formula  case  functional  remark  result
reaction Ir(EtCp)(cod)* → Ir(cod)* + (EtCp)* on Ir(211) precovered with 1.1 (EtCp) per nm²  1.82 nm² cell, cod: 1,5-cyclooctadiene  harmonic transition-state theory on optB88-vdW//rev-vdW-DF2  the same calculation in rev-vdW-DF2 missed its lab check on clean surfaces' barriers; the layer rearranges into a higher form than its reference, and a lower one may exist; an adsorbate's ring lies on the surface, and has nearly left its metal; the barrier may be far too high, as the path may not begin at the reactant's lowest pose; the search may have missed a lower arrangement of the layer; the path may rise further; only an estimate, as no saddle converged; may be too fast, as any rise to the separated fragments isn't counted  log10 of the forward rate constant in s⁻¹ at 200 °C -15.5; log10 of the forward rate constant in s⁻¹ at 300 °C -10.1; log10 of the forward rate constant in s⁻¹ at 400 °C -6.3
SiH3N(CH3)2* → N(CH3)2* + SiH3* on the (111) face of NiSi, Ni/Si-terminated, with 8.6 CO nm⁻² preadsorbed  1.16 nm² surface supercell  harmonic transition-state theory on optB88-vdW//rev-vdW-DF2  the same calculation in rev-vdW-DF2 missed its lab check on clean surfaces' barriers; the surface itself rearranges; the layer rearranges into a higher form than its reference, and a lower one may exist; only an estimate, as no saddle converged; may be too fast, as any rise to the separated fragments isn't counted  log10 of the forward rate constant in s⁻¹ at 200 °C -18.0; log10 of the forward rate constant in s⁻¹ at 300 °C -13.2; log10 of the forward rate constant in s⁻¹ at 400 °C -9.8; log₁₀ of the reaction probability per gas-surface collision at 300 °C, without blocking by the layer -24.6
RuH(PF3)3* dissociation into RuH(PF3)2* and PF3* on the Al/Ru-terminated RuAl(110) surface  -  harmonic transition-state theory on optB88-vdW//rev-vdW-DF2  the same calculation in rev-vdW-DF2 missed its lab check on barriers; an earlier saddle may be higher  log10 of the forward rate constant in s⁻¹ at 200 °C 9.5; log10 of the forward rate constant in s⁻¹ at 300 °C 10.0; log10 of the forward rate constant in s⁻¹ at 400 °C 10.4; log10 of the reverse rate coefficient in s⁻¹ per surface site at 300 °C, for unit coverages of the reacting species 5.7
Hf(NH3)F4* dissociation into HfF4* and NH3* on the Hf/N-terminated HfN(100) surface  -  harmonic transition-state theory on rev-vdW-DF2  this method missed its lab check on barriers  log10 of the forward rate constant in s⁻¹ at 200 °C 1.8; log10 of the forward rate constant in s⁻¹ at 300 °C 3.7; log10 of the forward rate constant in s⁻¹ at 400 °C 5.1; log10 of the reverse rate coefficient in s⁻¹ per surface site at 300 °C, for unit coverages of the reacting species 5.1
SiHCl3* → SiCl3* + H* on NbSi2(10-12), Si-terminated, 7.8 CH3 nm⁻² precoverage  1.53 nm² surface supercell  harmonic transition-state theory on RPBE//rev-vdW-DF2  the surface itself rearranges; the layer rearranges into a higher form than its reference, and a lower one may exist; may include a further rebuilding of the surface; the saddle is mainly another motion than the bond's breaking; may be too fast, as any rise to the separated fragments isn't counted; the reactant is unbound in this method, so this means little  log10 of the forward rate constant in s⁻¹ at 200 °C -8.6; log10 of the forward rate constant in s⁻¹ at 300 °C -5.0; log10 of the forward rate constant in s⁻¹ at 400 °C -2.5
reaction Pt(CH3)2(Cp)* → Pt(CH3)(Cp)* + CH3* on Pt(111)  -  harmonic transition-state theory on RPBE//rev-vdW-DF2  an adsorbate's ring lies on the surface, and has nearly left its metal  log10 of the forward rate constant in s⁻¹ at 200 °C 4.2; log10 of the forward rate constant in s⁻¹ at 300 °C 5.6; log10 of the forward rate constant in s⁻¹ at 400 °C 6.6; log10 of the reverse rate coefficient in s⁻¹ per surface site at 300 °C, for unit coverages of the reacting species 2.5
dissociation of adsorbed SiHF3 into adsorbed SiF3 and adsorbed H on the Si-terminated (021) surface of ZrSi2 (c < a < b setting)  -  harmonic transition-state theory on rev-vdW-DF2  this method missed its lab check on barriers  log10 of the forward rate constant in s⁻¹ at 200 °C 10.6; log10 of the forward rate constant in s⁻¹ at 300 °C 10.8; log10 of the forward rate constant in s⁻¹ at 400 °C 11.0; log10 of the reverse rate coefficient in s⁻¹ per surface site at 300 °C, for unit coverages of the reacting species 1.6; log10 of the reaction probability per incident gas molecule at 300 °C -2.8
the reaction Co(CH2CHCH)(CO)3* → Co(CO)3* + CH2CHCH* on Co/Si-terminated CoSi2(110)  -  harmonic transition-state theory on r2SCAN+rVV10//rev-vdW-DF2  the same calculation in rev-vdW-DF2 missed its lab check on barriers; further bonds break past the saddle  log10 of the forward rate constant in s⁻¹ at 200 °C 9.4; log10 of the forward rate constant in s⁻¹ at 300 °C 10.1; log10 of the forward rate constant in s⁻¹ at 400 °C 10.6; log10 of the reverse rate coefficient in s⁻¹ per surface site at 300 °C, for unit coverages of the reacting species -1.9
reaction AlH(Me-amd)* → AlH* + Me-amd* on Al/Cu-terminated θ-CuAl2(101)  Me-amd: N,N'-dimethylacetamidinate  harmonic transition-state theory on rev-vdW-DF2  this method missed its lab check on barriers  log10 of the forward rate constant in s⁻¹ at 200 °C 3.2; log10 of the forward rate constant in s⁻¹ at 300 °C 4.7; log10 of the forward rate constant in s⁻¹ at 400 °C 5.6; log10 of the reverse rate coefficient in s⁻¹ per surface site at 300 °C, for unit coverages of the reacting species 7.7
the reaction Al(CH2CHCH2)(CH3)* → Al(CH3)* + CH2CHCH2* on Al-terminated NiAl(100)  -  harmonic transition-state theory on RPBE//rev-vdW-DF2  -  log10 of the forward rate constant in s⁻¹ at 200 °C 11.2; log10 of the forward rate constant in s⁻¹ at 300 °C 11.4; log10 of the forward rate constant in s⁻¹ at 400 °C 11.5; log10 of the reverse rate coefficient in s⁻¹ per surface site at 300 °C, for unit coverages of the reacting species 0.6
formation of Mo(C6H6)* and C6H6* from Mo(C6H6)2* on molybdenum (110) precovered with CO at an areal density of 9.1 × 10¹⁴ cm⁻²  1.75 nm² surface supercell  harmonic transition-state theory on RPBE//rev-vdW-DF2  the program warned about an electronic state; the barrier may be too high, as the path starts above the reactants' lowest state; the path may rise further; only an estimate, as no saddle converged; may be too fast, as any rise to the separated fragments isn't counted; the reactant is unbound in this method, so this means little  log10 of the forward rate constant in s⁻¹ at 200 °C 0.6; log10 of the forward rate constant in s⁻¹ at 300 °C 2.7; log10 of the forward rate constant in s⁻¹ at 400 °C 4.1
reaction Ru(Me-amd)2(CO)2* + O* → Ru(Me-amd)(CO)2* + CH3NC(CH3)(O)NCH3* on Ru(0001) precovered with 7.5 O per nm²  1.59 nm² cell, Me-amd: N,N'-dimethylacetamidinate  harmonic transition-state theory on optB88-vdW//rev-vdW-DF2  the same calculation in rev-vdW-DF2 missed its lab check on clean surfaces' barriers; the barrier may be far too high, as the path may not begin at the reactant's lowest pose; the barrier may be too low, as DFT didn't follow the whole path; a lower path may have been missed; only an estimate, as no saddle converged; may be too fast, as any rise to the separated fragments isn't counted  200 °C forward rate constant per site at unit coverages, log10(k/s⁻¹) -25.2; 300 °C forward rate constant per site at unit coverages, log10(k/s⁻¹) -17.8; 400 °C forward rate constant per site at unit coverages, log10(k/s⁻¹) -12.5
AlHF–H bond-breaking step AlH2F* → AlHF* + H* on Al-terminated D023-ZrAl3(110)  -  harmonic transition-state theory on RPBE//rev-vdW-DF2  -  log10 of the forward rate constant in s⁻¹ at 200 °C 10.9; log10 of the forward rate constant in s⁻¹ at 300 °C 11.4; log10 of the forward rate constant in s⁻¹ at 400 °C 11.7; log10 of the reverse rate coefficient in s⁻¹ per surface site at 300 °C, for unit coverages of the reacting species 11.9; log10 of the reaction probability per incident gas molecule at 300 °C 0.0
CHCHCCHCHCHCCO(ads) → CHCHCCHCHCHC(ads) + CO(ads) on Rh(100)  -  harmonic transition-state theory on rev-vdW-DF2  this method missed its lab check on barriers  log10 of the forward rate constant in s⁻¹ at 200 °C 6.7; log10 of the forward rate constant in s⁻¹ at 300 °C 7.9; log10 of the forward rate constant in s⁻¹ at 400 °C 8.7; log10 of the reverse rate coefficient in s⁻¹ per surface site at 300 °C, for unit coverages of the reacting species 1.0
reaction Mo(CH3NCH2)* → Mo* + CH3NCH2* on Mo/Si-terminated tetragonal MoSi2(110)  -  harmonic transition-state theory on r2SCAN+rVV10//rev-vdW-DF2  the same calculation in rev-vdW-DF2 missed its lab check on barriers; the saddle has no imaginary mode on a rigid slab  log10 of the forward rate constant in s⁻¹ at 200 °C 4.1; log10 of the forward rate constant in s⁻¹ at 300 °C 5.5; log10 of the forward rate constant in s⁻¹ at 400 °C 6.4; log10 of the reverse rate coefficient in s⁻¹ per surface site at 300 °C, for unit coverages of the reacting species 5.5
surface reaction Ti(cyclo[CCHCHCHCH])Cl3(ads) → TiCl3(ads) + cyclo[CCHCHCHCH](ads) on Ti5Si3(0001) with Si/Ti termination  -  harmonic transition-state theory on rev-vdW-DF2  this method missed its lab check on barriers; a bond is so stretched that an adsorbate may be little more than its pieces; the program warned about an electronic state  log10 of the forward rate constant in s⁻¹ at 200 °C 8.7; log10 of the forward rate constant in s⁻¹ at 300 °C 9.5; log10 of the forward rate constant in s⁻¹ at 400 °C 10.0
the reaction SiH3N(CH3)2* → N(CH3)2* + SiH3* on Si-terminated Mo3Si(110) precovered with 7.4 Br per nm²  1.35 nm² cell  harmonic transition-state theory on optB88-vdW//rev-vdW-DF2  the same calculation in rev-vdW-DF2 missed its lab check on clean surfaces' barriers; may be too fast, as any rise to the separated fragments isn't counted  log10 of the forward rate constant in s⁻¹ at 200 °C -29.4; log10 of the forward rate constant in s⁻¹ at 300 °C -22.7; log10 of the forward rate constant in s⁻¹ at 400 °C -17.9; log₁₀ of the reaction probability per gas-surface collision at 300 °C, without blocking by the layer -34.3
reaction SiH4* + F* → SiH3* + HF* on Si-terminated IrSi(011) (axes b < a < c) precovered with 5.1 F per nm²  1.57 nm² surface supercell  harmonic transition-state theory on r2SCAN+rVV10//rev-vdW-DF2  the same calculation in rev-vdW-DF2 missed its lab check on clean surfaces' barriers; an adsorbed state may be short-lived; it may split as it lands; the surface itself rearranges; the layer rearranges into a higher form than its reference, and a lower one may exist; the barrier may be too high, as the path starts above the reactants' lowest state; DFT didn't follow the whole path  200 °C forward rate constant per site at unit coverages, log10(k/s⁻¹) 4.3; 300 °C forward rate constant per site at unit coverages, log10(k/s⁻¹) 5.6; 400 °C forward rate constant per site at unit coverages, log10(k/s⁻¹) 6.6
the reaction chd* → cyclo[CH2CHCHCHCHCH]* + H* on Cu(111)  chd: 1,3-cyclohexadiene  harmonic transition-state theory on RPBE//rev-vdW-DF2  the reactant is unbound in this method, so this means little  log10 of the forward rate constant in s⁻¹ at 200 °C 2.6; log10 of the forward rate constant in s⁻¹ at 300 °C 4.3; log10 of the forward rate constant in s⁻¹ at 400 °C 5.5
CH3C(CH2)O* → CH3C(CH)O* + H* on W(110)  -  harmonic transition-state theory on optB88-vdW//rev-vdW-DF2  the same calculation in rev-vdW-DF2 missed its lab check on barriers  log10 of the forward rate constant in s⁻¹ at 200 °C 9.4; log10 of the forward rate constant in s⁻¹ at 300 °C 10.1; log10 of the forward rate constant in s⁻¹ at 400 °C 10.6; log10 of the reverse rate coefficient in s⁻¹ per surface site at 300 °C, for unit coverages of the reacting species 4.7
CHC* → C2* + H* on the Al-terminated Ni2Al3(10-11) surface  -  harmonic transition-state theory on r2SCAN+rVV10//rev-vdW-DF2  the same calculation in rev-vdW-DF2 missed its lab check on barriers  log10 of the forward rate constant in s⁻¹ at 200 °C 3.2; log10 of the forward rate constant in s⁻¹ at 300 °C 4.9; log10 of the forward rate constant in s⁻¹ at 400 °C 6.2; log10 of the reverse rate coefficient in s⁻¹ per surface site at 300 °C, for unit coverages of the reacting species 7.3
reaction W(cyclo[CCHCHCHCHCH])* → W* + cyclo[CCHCHCHCHCH]* on Si-terminated tetragonal WSi2(112) precovered with 14.5 Si per nm²  1.24 nm² surface supercell  harmonic transition-state theory on r2SCAN+rVV10//rev-vdW-DF2  the same calculation in rev-vdW-DF2 missed its lab check on clean surfaces' barriers; the surface itself rearranges; the layer rearranges into a higher form than its reference, and a lower one may exist; the search may have missed a lower arrangement of the layer  log10 of the forward rate constant in s⁻¹ at 200 °C 6.0; log10 of the forward rate constant in s⁻¹ at 300 °C 7.4; log10 of the forward rate constant in s⁻¹ at 400 °C 8.4
reaction Al(CH3CH(CH2)CH3)(Me-amd)* → Al(CH3CH(CH2)CH3)* + Me-amd* on Al/Cu-terminated η2-CuAl(001) (axes b < c < a)  Me-amd: N,N'-dimethylacetamidinate  harmonic transition-state theory on r2SCAN+rVV10//rev-vdW-DF2  the same calculation in rev-vdW-DF2 missed its lab check on barriers; a much lower path may exist  log10 of the forward rate constant in s⁻¹ at 200 °C 1.5; log10 of the forward rate constant in s⁻¹ at 300 °C 3.8; log10 of the forward rate constant in s⁻¹ at 400 °C 5.3; log10 of the reverse rate coefficient in s⁻¹ per surface site at 300 °C, for unit coverages of the reacting species 7.5
AlI3(ad) → AlI2(ad) + I(ad) on Al/Co-terminated CoAl(110) precovered with 6.6 × 10¹⁴ Cl atoms/cm²  0.91 nm² surface supercell  harmonic transition-state theory on rev-vdW-DF2  this method missed its lab check on clean surfaces' barriers; the layer rearranges into a higher form than its reference, and a lower one may exist; the saddle has no imaginary mode on a rigid slab; may be too fast, as any rise to the separated fragments isn't counted  log10 of the forward rate constant in s⁻¹ at 200 °C 3.4; log10 of the forward rate constant in s⁻¹ at 300 °C 5.0; log10 of the forward rate constant in s⁻¹ at 400 °C 6.2